First-principles data

Na at the Cu Σ3 (111)[1-10] symmetric tilt GB (fcc), one solute atom per 0.66 nm²
functional: RPBE
remark: the same calculation in r2SCAN missed its lab check
segregation energy from a substitutional site in bulk Cu (negative if bound) (most stable site): 0.00 eV